Computed values

With r2SCAN, we obtain for Ga (Cmcm) a stiffness matrix element C11 of 100 GPa, a stiffness matrix element C12 of 47.0 GPa, a stiffness matrix element C13 of 45.0 GPa, a stiffness matrix element C22 of 103 GPa, a stiffness matrix element C23 of 47.8 GPa and a stiffness matrix element C33 of 80.5 GPa. With r2SCAN, we obtain for intermetallic CoNi₁₄In (Amm2) a cobalt site moment of 1.83 μ_B and an indium site moment of -0.03 μ_B. With r2SCAN+U, we obtain for cesium magnesium manganese fluoride (Cs₂MgMnF₆) (R3m) an energy offset ΔE to the next same-spin valence band of 0.00 eV and an energy spacing ΔE between the α- and β-spin valence-band tops of 0.22 eV. Calculations on potassium strontium neptunium fluoride (K₂SrNpF₈) (Pmmm) with r2SCAN yield an n-type DOS effective mass of 18 m0, an electron effective density of states (Nc) at 300 K of 2e+21 per cm³, an energy separation to the next conduction band of the same spin of 0.00 eV, an energy distance to the bottom of the conduction band of opposite spin of 0.84 eV, an effective mass of holes of 29 m0 and a hole density-of-states effective mass of 12 m0. Calculations on cesium indium gallium chloride (CsInGa₂Cl₈) (P3̄) with HSE06 yield a calculated band-gap energy of 4.48 eV. Calculations on barium platinum bismuth antimonide (BaPt₂BiSb) (P2₁/m) with r2SCAN+rVV10 yield a mean atomic volume of 24.9 Å^3/atom. Calculations on thallium scandium neptunium selenide (Tl₄Sc₃NpSe₈) (R3̄m) with r2SCAN+rVV10 yield a m_h (∥ ab) of 0.69 m0. With HSE06, we obtain for Rb2Sr2(CO3)3 (I213) a calculated minimum direct band gap of 6.53 eV and a bandgap calculated with spin–orbit coupling (SOC) of 6.47 eV. Calculations on intermetallic Ba₄RhCu₂Zn (P6̄m2) with r2SCAN+rVV10 yield a lightness in the CIE L*a*b* color space of 75, an a* value of 6, a CIE b* of 2 and a C* (CIELAB color) of 7. Calculations on intermetallic Pd₂PtAg (R3m) with r2SCAN yield a NN Ag–Ag separation of 2.78 Å, a NN Pd–Pd separation of 2.78 Å and a NN Pt–Pt separation of 2.78 Å. Calculations on FeNi2Ga3 (P4/mmm) with r2SCAN yield a reflectance at 450 nm of 48 %, a reflectance at 550 nm of 50 %, a reflectance at 633 nm of 52 % and a reflectance at 650 nm of 53 %. With r2SCAN+U+rVV10, we obtain for thallium manganese bromide (Tl₃Mn₂Br₈) (C2/m) a N(E_F) including spin-orbit coupling of 0.36 per eV per atom. With r2SCAN+rVV10, we obtain for intermetallic MgSnBi₂ (I4̄2d) an EFG tensor eigenvalue V_zz for Bi of -73.4 ×10²¹ V/m², a bismuth electric field gradient (EFG) asymmetry parameter of 0.60, an abs(C_Q) for Bi of 749 MHz and a highest NQR transition frequency for Bi of 121 MHz. With r2SCAN, we obtain for CeThTiN4 (Cmcm) a ΔE(VB1–VB2) of 0.00 eV. With r2SCAN, we obtain for AgTeOF3 (P42/n) a heat of formation of -1.63 eV per atom. With r2SCAN, we obtain for barium copper silicide (BaCu₂Si₂) (Cmcm) a mean atoms-in-molecules (AIM) charge on Ba of 1.27 e, a mean atoms-in-molecules (AIM) charge on Cu of -0.31 e and a mean atoms-in-molecules (AIM) charge on Si of -0.33 e. Calculations on CsRbBe2As2 (Cm) with HSE06 yield a calculated band-gap energy of 2.24 eV. Calculations on Ba3CaRhO6 (R-3c) with r2SCAN yield an n-type DOS effective mass of 3.4 m0, an electron effective density of states (Nc) at 300 K of 1.6e+20 per cm³, an energy separation to the next conduction band of the same spin of 0.00 eV, an energy distance to the bottom of the conduction band of opposite spin of 2.22 eV, an effective mass of holes of 4.4 m0 and a hole density-of-states effective mass of 4.5 m0. Calculations on sodium platinum selenide (Na₂PtSe₂) (Cmc2₁) with r2SCAN yield a hole eff. mass (a direction) of 1.1 m0, a c-axis hole effective mass of 1.4 m0 and a b-axis hole mass m_h,b of 3.9 m0. With r2SCAN+U, we obtain for MnV(PO4)2 (P1) a stiffness matrix element C45 of -0.3 GPa, a stiffness matrix element C46 of 10.1 GPa and a stiffness matrix element C56 of 2.3 GPa. With r2SCAN, we obtain for intermetallic Pd₈AuGa₂ (C2/m) an EFG tensor eigenvalue V_zz for Ga of 3.46 ×10²¹ V/m², a gallium electric field gradient (EFG) asymmetry parameter of 0.79, an abs(C_Q) for Ga of 14.3 MHz and a highest NQR transition frequency for Ga of 7.86 MHz. With r2SCAN, we obtain for Sc4PdTe (Pnma) a Sc 3d orbital occupancy per atom of 1.9, a Sc 3d-band center vs. E_F (occupied states) of -1.48 eV, a Pd 4d orbital occupancy per atom of 9.2, a Pd 4d-band center vs. E_F (occupied states) of -3.82 eV, a Te 5s orbital occupancy per atom of 1.7 and a Te 5s-band center vs. E_F (occupied states) of -12.71 eV. With r2SCAN, we obtain for intermetallic Zr₂MnIr₃ (R3̄m) a normalized volume derivative of the magnetic moment, (V/M)(dM/dV) of 1.00 and an incompressibility K of 220 GPa. Calculations on rubidium titanium oxide (RbTi₄O₈) (Cm) with r2SCAN+U shifted to the HSE06 gap yield a refractive index approximately perpendicular to (001) at a wavelength of 589 nm of 1.48, a refractive index n at 18° from [010] (λ = 589 nm) of 2.10 and a n (λ = 589 nm, E at 20° to a) of 2.12.